Simulation summary

With PET-OMat-S (machine-learned potential), we obtain for L12 Pd3Au(111) (4.5 Å film) a surface energy of 1.21 J/m2.
Calculations on anatase-type tin(IV) oxide(100) (8.0 Å film) with rigid-ion Morse (force field) yield a surface energy of 1.80 J/m2.
Calculations on orthorhombic calcium dichloride(001) [Pnnm] (10.3 Å film) with optB88-vdW yield a surface energy of 0.58 J/m2.
With PBEsol, we obtain for the (001) surface of OsSbS [P21/c] (11.6 Å film) a surface energy of 1.41 J/m2.
Calculations on SnMg2SiN4(100) [I-4] (11.8 Å film) with PBE+D3 (remark: doubtful: it includes the strain energy of another functional's geometry) yield a surface energy of 3.08 J/m2.
Calculations on ordered Sc0.8Al0.2N(110) [I4/mmm] (8.8 Å film) with PBEsol yield a surface energy of 1.21 J/m2.
Calculations on hexagonal tantalum disilicide(0001) (11.0 Å film) with PBE yield a surface energy of 2.36 J/m2.
Calculations on AlIn2PAs2(11-20) [P3m1] (8.4 Å film) with PBEsol+D3 (remark: doubtful: it includes the strain energy of another functional's geometry) yield a surface energy of 0.79 J/m2.
Calculations on GaBSb2(11-20) [R3m] (4.0 Å film) with PET-OMat-S (machine-learned potential) yield a surface energy of 0.40 J/m2.
With PBE+rVV10L, we obtain for the (001) surface of rock-salt ZrN [Fm-3m] (20.5 Å film) (remark: doubtful: it includes the strain energy of another functional's geometry) a surface energy of 1.67 J/m2.
Calculations on alpha-lithium metaaluminate(11-20) (7.0 Å film) with PBE (remark: doubtful: it includes the strain energy of another functional's geometry) yield a surface energy of 2.04 J/m2.
With PBEsol, we obtain for the (110) surface of TaWMo [I4mm] (11.2 Å film) a surface energy of 3.27 J/m2.
With PBEsol, we obtain for the (110) surface of Heusler ScCu2In [Fm-3m] (4.5 Å film) a surface energy of 1.48 J/m2.
With PBEsol, we obtain for SnSrP(001) [P4/nmm] (8.9 Å film) a surface energy of 0.88 J/m2.
With PBEsol, we obtain for HfTiCN(110) [P4/mmm] (6.7 Å film) a surface energy of 1.56 J/m2.
Calculations on hafnium(IV) silicate(110) [F-43m] (11.7 Å film) with r²SCAN (remark: doubtful: it includes the strain energy of another functional's geometry) yield a surface energy of 1.66 J/m2.